Computed values

[GGA-PBE] rhombohedral ordered NiS₀.₅Se₀.₅ (R3̄m, #166): D(E) averaged from about 0.2 eV below to about 0.2 eV above EF = 0.633 states/eV per atom, avg. Fermi velocity vF = 4.964 10⁵ m/s
[rev-vdW-DF2] orthorhombic Ta₂W₃ (Fmmm, #69): D(E) averaged from about 0.2 eV below to about 0.2 eV above EF = 0.556 states/eV per atom
[GGA-PBE] tetragonal WGe₂ (I4/mmm, #139): D(E) averaged from about 0.2 eV below to about 0.2 eV above EF = 0.297 states/eV per atom, avg. Fermi velocity vF = 4.594 10⁵ m/s
[r²SCAN] AgCu2Sn (P-6m2): D(E) averaged from about 0.2 eV below to about 0.2 eV above EF = 0.396 states/eV per atom, avg. Fermi velocity vF = 9.885 10⁵ m/s
[GGA-PBE] trigonal ordered W₀.₅Mo₀.₅N (P3̄m1, #164), biaxially strained by +0.8% in the (101̄0) plane: D(E) averaged from about 0.2 eV below to about 0.2 eV above EF = 0.462 states/eV per atom, avg. Fermi velocity vF = 7.114 10⁵ m/s, total energy per atom referenced to zero strain = 2.938 meV per atom, average in-plane stress (tensile positive) = 5.947 GPa
[r²SCAN] tetragonal Ti₃MoRuCo (P4mm, #99), biaxially strained by +1% in the (001) plane: D(E) averaged from about 0.2 eV below to about 0.2 eV above EF = 0.675 states/eV per atom, spin polarization around the Fermi energy = 4.91 %, highest spin magnetic moment among all atomic sites = 1.269 μB
[BLYP] hexagonal BaCuAs (P6₃/mmc, #194), under an applied pressure of 1 GPa: D(E) averaged from about 0.2 eV below to about 0.2 eV above EF = 0.101 states/eV per atom
[r²SCAN] monoclinic Ru₅Rh (C2/m, #12): D(E) averaged from about 0.2 eV below to about 0.2 eV above EF = 1.022 states/eV per atom
[LDA] rhombohedral Zr₅CN₄ (R3̄m, #166), under an applied pressure of 2 GPa: D(E) averaged from about 0.2 eV below to about 0.2 eV above EF = 0.319 states/eV per atom
[PW91] NiAs-type CrSb (P63/mmc), no spin: D(E) averaged from about 0.2 eV below to about 0.2 eV above EF = 1.117 states/eV per atom
[GGA-PBEsol] orthorhombic AlB₃N₂As₂ (Pmm2, #25): D(E) averaged from about 0.2 eV below to about 0.2 eV above EF = 0.238 states/eV per atom
[GGA-PBE] tetragonal TiNiZn₂ (P4/mmm, #123): D(E) averaged from about 0.2 eV below to about 0.2 eV above EF = 0.861 states/eV per atom, avg. Fermi velocity vF = 3.343 10⁵ m/s
[WC] TiRuSi2 (P4/mmm): D(E) averaged from about 0.2 eV below to about 0.2 eV above EF = 0.603 states/eV per atom, avg. Fermi velocity vF = 4.405 10⁵ m/s
[revPBE] CsCl-type ScAl, biaxially strained by +1.2% in the (001) plane: D(E) averaged from about 0.2 eV below to about 0.2 eV above EF = 0.406 states/eV per atom, avg. Fermi velocity vF = 4.527 10⁵ m/s
[LDA (VWN)] tetragonal Fe₂Pt₃Ni₃ (P4mm, #99): D(E) averaged from about 0.2 eV below to about 0.2 eV above EF = 0.983 states/eV per atom, spin polarization around the Fermi energy = -53.51 %, highest spin magnetic moment among all atomic sites = 2.936 μB
[r²SCAN] hcp Ir: D(E) averaged from about 0.2 eV below to about 0.2 eV above EF = 1.173 states/eV per atom, avg. Fermi velocity vF = 5.421 10⁵ m/s